{"compound": "diffusion of the pair of substitutional Sb and a vacancy on Si sites along the (131) twin boundary in C54 TiSi2", "system": "axes labelled shortest to longest as a, b, c", "method": "RPBE", "remark": "not checked against measurements", "migration barrier (along [10-1]) [eV]": 1.67, "migration barrier (in the plane, perpendicular to [10-1]) [eV]": 1.94, "migration barrier in the easiest direction minus the bulk's [eV]": 0.76, "migration barrier in the easiest direction minus the bulk's, plus the segregation energy [eV]": -0.45}
{"compound": "tantalum diboride (TaB₂)", "space_group": "No. 191", "system": "Ruᵢ diffusion", "method": "DFT-r2SCAN", "remark": "not checked against measurements; the ideal crystal is unstable in this method", "migration barrier (within the (001) plane) [eV]": 4.01, "upper bound on the migration barrier (in all three dimensions) [eV]": 4.20, "solution energy at the highest saddle (against bulk Ru) [eV]": 10.22, "energy of the true interstitial above the lowest form, where it takes a host atom's site [eV]": 3.82, "migration barrier as a true interstitial, never resting on a host atom's site [eV]": 0.19}
{"compound": "theta-aluminum(III) oxide", "system": "Cᵢ diffusion, path: the lowest for long-range travel along one line, charge -2", "method": "DFT-HSE06", "remark": "not checked against measurements", "migration barrier [eV]": 1.47, "migration volume (positive if pressure raises the barrier) [Å³]": -4.0, "slope of the migration barrier with tensile biaxial strain in the (001) plane [meV/%]": 129, "slope of the migration barrier with tensile strain under uniaxial stress along [100] [meV/%]": 118}
{"compound": "Zr", "space_group": "P63/mmc", "system": "Y migration by the vacancy mechanism, on Zr's site, paired with a vacancy of Zr", "method": "optB86b-vdW on r²SCAN geometries", "remark": "not checked against measurements", "migration barrier (within the (001) plane) [eV]": 0.61, "upper bound on the migration barrier (in all three dimensions) [eV]": 0.67, "top of the highest hop in which the guest moves (above the lowest guest-vacancy pair) [eV]": 0.33, "solute-vacancy binding energy (positive if they attract) [eV]": 0.15}